DFT results

Compound; Symmetry; Method; mh* (harmonic average over directions) [m_e]
Ca4ZnSe5; #166; DFT (PBEsol); 0.387